## isolated system of one neutral molybdenum atom and one neutral indium atom, energies in the center-of-mass system, classical scattering by the repulsive branch of the lowest state identified
scalar-relativistic PBE0 results
remark: not checked against measurements
σ_m at 100 eV: 5.26 Å²
σ_m at 300 eV: 3.28 Å²
σ_m at 1000 eV: 1.85 Å²
σ_m at 3000 eV: 1.01 Å²